DFT results

When HfCp2Cl2 adsorbed on bare Ru(0001) (adsorbed as the whole molecule, 0.99 per square nanometre) is calculated with rev-vdW-DF2 (remark: the same calculation in r2SCAN+rVV10 missed its lab check; partly dissociated, with a bond stretched by over 18%), the adsorption energy (negative if bound) is -3.19 eV.